First-principles data

r²SCAN run on zinc-blende CdTe in F-43m, H migration by the interstitial mechanism, path: the lowest for long-range travel, charge +1 (remark: not checked against measurements) finished: ΔP_min, lowest principal value of the transition-state elastic dipole tensor less the orientational average of the ground-state one (P > 0 for expansion) = -6.2 eV, middle eigenvalue of ΔP = P_saddle − ⟨P_ground state⟩, with ⟨ ⟩ the average over orientations (positive for lattice expansion) = -1.4 eV, ΔP_max, largest principal elastic dipole of the transition state after subtracting the orientation-averaged ground-state dipole (positive for dilatation of the crystal) = -1.0 eV